[r2SCAN] V4MoC4 [I4/m]: volume = 10.0 Å3/atom